Compound & Symmetry & System & Theory & Remark & Result \\
\hline
Pt$_{2}$Rh$_{3}$Al$_{5}$ & P4/mmm & - & MACE-MPA-0 (machine-learned potential) & - & C44 88.67 GPa; isotropic Poisson ratio (VRH) 0.393 \\
CsNa$_{2}$SbSe$_{4}$ & I$\bar{4}$2m & - & RS-DDH & - & calculated band-gap energy 3.0 eV \\
LaPtGaN & P4/nmm & +2.4% uniaxial strain along [100] & DFT-r2SCAN & - & c-axis lattice parameter 8.903 Å; theoretical density 9.762 g/cm^3; average distance from each atom to its closest neighbor 2.170 Å; shortest bond length from Ga to its first coordination sphere 1.931 Å; maximum first-shell Ga–neighbour separation r$_{max}$ 1.931 Å; average lateral strain -0.858 % \\
Hf$_{3}$Te$_{2}$ & I4/mmm & +2.4% biaxial strain in the (001) plane & HSE06+D3(BJ) & - & calculated band-gap energy 0.0 eV \\
InAl$_{7}$N$_{2}$P$_{6}$ & Pmm2 & - & PET-OMAD-S (machine-learned potential) & - & formation energy per atom -0.5 eV per atom \\
HfZr$_{5}$C$_{6}$ & C2/m & - & DFT-PBEsol & - & density of states within about 0.4 eV of the Fermi energy 0.161 states/eV per atom \\
KBaP & F$\bar{4}$3m & +2.4% biaxial strain in the (110) plane & DD-r²SCANH & - & calculated band-gap energy 2.1 eV \\
YTiGe & P4/nmm & - & optB88-vdW & doubtful: it includes the strain energy of another functional's geometry & formation energy per atom -0.7 eV per atom \\
Ir$_{4}$Ag$_{3}$ & I4/mmm & - & DFT-r2SCAN & - & density of states within about 0.2 eV of the Fermi energy 0.629 states/eV per atom \\
Rb2SrF2I2 & I4/mmm & on the lattice of Rb2CaF2I2 & OFR2 & - & calculated smallest direct gap 4.349 eV \\
Ti$_{5}$Mo$_{4}$Ni & P4/mmm & - & DFT-r2SCAN & - & theoretical density 7.406 g/cm^3; average distance from each atom to its closest neighbor 2.696 Å; lattice constant a 3.134 Å; c-axis lattice parameter 15.57 Å; mean distance d$_{avg}$ of the 8 nearest atoms from the Ni site 2.664 Å \\
Fe$_{4}$ZnGa$_{3}$ & R$\bar{3}$m & -2.4% uniaxial strain along [1-100] & BEEF-vdW & - & density of states within about 0.2 eV of the Fermi energy 1.202 states/eV per atom; spin polarization near the Fermi level -74.21 %; maximum spin magnetic moment on a single atom 1.362 μ_B \\
Ru$_{7}$Al & Fm$\bar{3}$m & - & SevenNet-0 (machine-learned potential) & - & compression modulus 268 GPa \\
Fe2AlB2 & Cmmm & +3.6% uniaxial strain along [100] & PBEsol+DMFT & - & maximum long-time d-shell magnetic moment in the paramagnetic phase 0.734 μ_B; highest instantaneous on-site magnetic moment of the d electrons 1.802 μ_B; quasiparticle mass renormalization 2.242 \\
ordered Al$_{0.5}$Ga$_{0.5}$N & P3m1 & +2.4% uniaxial strain along [11-20] & vdW-DF & - & calculated band-gap energy 2.6 eV \\
Rh$_{3}$CuAl$_{4}$ & P4/mmm & - & DFT-HSE06 & - & density of states within about 0.2 eV of the Fermi energy 0.171 states/eV per atom; arithmetic mean of the Voigt and Reuss shear moduli 106.6 GPa; Young's modulus E in the Hill approximation 268.6 GPa; C11 331.2 GPa; C12 117.4 GPa; C13 127.4 GPa \\